First-principles data

Task: estimate the HSE06 on r²SCAN+rVV10 geometries result for an isolated slab with 6 metal-atom layers built from bulk antipolar Pbca HfO₂ in the (100) orientation (hkl relative to a 10.0 Å × 5.2 Å × 5.0 Å cell, unpassivated) (remark: not checked against measurements; the k-mesh can miss a band edge).
Answer: depth of the bulk conduction band minimum below the mean vacuum level of the two faces 2.65 eV

Q: What does r²SCAN+rVV10 give for a free-standing (001) film of 6 cation layers cut from monoclinic (P21/c) Hf0.5Zr0.5O2 (Hf and Zr in alternate planes, bare) (remark: not checked against measurements; the k-mesh can miss a band edge)?
A: The EEA from the bulk CB edge on the high-vacuum-level side of the film is 3.41 eV and the bulk-referenced electron affinity (lower-vacuum-level side) is 3.30 eV.

Task: estimate the r²SCAN+rVV10 result for a free-standing (-101) film of 8 cation layers cut from monoclinic (P21/c) ZrO2 (at -1.5% biaxial strain, bare) (remark: not checked against measurements; the k-mesh can miss a band edge).
Answer: depth of the bulk conduction band minimum below the mean vacuum level of the two faces 2.73 eV